DFT results

(110)-oriented Rb2Cu2HfTe4 surface (space group C2/m), 11.9 Å film by r2SCAN -> E_surf 0.27 J m-2
PbCd3Se3Te (space group Pmm2), As substituting for Te, 1 in 4 by HSE06 -> energy of substitution 1.89 eV